DFT results

Formula	Symmetry	Case	Theory	Average volume per atom [Å³ per atom]
La$_8$Sb$_3$As$_2$S$_3$	#12	+1% uniaxial deformation along [001]	r2SCAN	30.5